DFT-r2SCAN predicts that La2Pt3ScSi4 (space group No. 115) has a worst-axis ρ0λ of 59.0 ×10⁻¹⁶ Ω m². DFT-r2SCAN gives C12H6F6N2O (space group No. 15) a bandgap (r2SCAN, SOC not included) of 3.73 eV. DFT-r2SCAN gives InNbO4 (space group No. 12) an effective hole mass parallel to b of 1.4 mₑ, a valence-band hole effective mass at an angle of 26° to c of 5.7 mₑ and an effective mass of holes at 26° to the bc-plane normal of 11 mₑ. DFT-r2SCAN predicts that AlCoSi (space group No. 11) (remark: metallic, and in good metals electrons carry most of the heat) has an electronic contribution to the thermal conductivity (WF law, PBEsol, 300 K) of 21 W/(m K), a bulk-to-shear modulus ratio of 1.75, a longitudinal elastic wave velocity (vl) of 7.57 km/s, a shear sound velocity of 4.31 km/s, a vm of 4.79 km/s, a Debye temperature of 601 K and a κph,min of 1.6 W/(m K). DFT-r2SCAN predicts that AgHf2Nb (space group No. 123) has an abs(CQ) for Nb of 83.1 MHz, a position of the highest-frequency peak in the niobium NQR spectrum of 13.8 MHz, an electric field gradient Vzz at Ag of -9.49 ×10²¹ V/m² and an asymmetry parameter of the electric field gradient at Ag of 0.00. DFT-r2SCAN gives Y4Ru3Cu (space group P4/mmm) a ΔEf of -0.33 eV atom⁻¹. DFT-r2SCAN predicts that Co7Fe (space group No. 123) has an intraband plasma frequency of 7.31 eV, an RMS Fermi velocity of 5.71 ×10⁵ m/s, a resistivity–mean free path product (ρλ) of 6.63 ×10⁻¹⁶ Ω m² and a transport spin polarization of 49 %. DFT-r2SCAN predicts that Au5Ge2Sb2 (space group No. 12) has a ΔEf of 0.10 eV atom⁻¹. DFT-r2SCAN gives MgPt2O6 (space group P-31m) an imaginary dielectric function ε2 (interband only) at 0.5 eV of 25, an imaginary dielectric function ε2 (interband only) at 0.75 eV of 14, an imaginary dielectric function ε2 (interband only) at 1 eV of 5.5, an imaginary dielectric function ε2 (interband only) at 1.25 eV of 1.4, an imaginary dielectric function ε2 (interband only) at 1.5 eV of 1.1 and an imaginary dielectric function ε2 (interband only) at 2 eV of 2.4. r²SCAN shifted to the HSE06 gap+SOC predicts that CCl2N2SrYb (space group No. 8) has a long-wavelength refractive index of 1.88, a high-frequency dielectric constant of 3.53, an optical constant n at 589 nm of 1.97, a Δn(λ → ∞) of 0.228, an optical anisotropy Δn (589 nm) of 0.251 and an absorption threshold for vertical transitions at α = 1 μm⁻¹ of 2.73 eV. DFT-r2SCAN gives YAgOS (space group Pcca) a ΔEf of -2.19 eV atom⁻¹. DFT-r2SCAN predicts that CGa2Mn6N (space group No. 225) has an abs(CQ) for N of 0.103 MHz and a position of the highest-frequency peak in the nitrogen NQR spectrum of 0.077 MHz. DFT-r2SCAN gives Ag5SnZn4 (space group No. 123) an unscreened Drude plasma frequency ħω_p of 7.69 eV, a smallest eigenvalue of the unscreened plasma frequency tensor of 6.82 eV, a lowest plasmon energy of 10.87 eV, a LSPR quality factor −ε′/ε″ (λ = 633 nm) of 1.7, a solar energy absorption of an opaque layer of 17 % and a light transmittance τv of a 10 nm layer of 26 %. DFT-r2SCAN gives Cu2DyF8Na (space group No. 97) an atomic volume of 12.2 A^3/atom. r²SCAN+rVV10 predicts that C9H9NO5S (space group No. 2) has a ΔEf of -0.44 eV atom⁻¹. r²SCAN+rVV10 predicts that C7H13BF3N (space group P21/m) has a theoretical bandgap of 7.07 eV.